DFT results

When Pb5Fe2O7Cl2 (I4/mmm) is calculated with r2SCAN+U+rVV10, the calculated direct gap Eg^dir is 0.81 eV.

We ran hybrid DFT (HSE06) on Cs2CuSb (#63) and found that its calculated direct gap Eg^dir is 1.98 eV.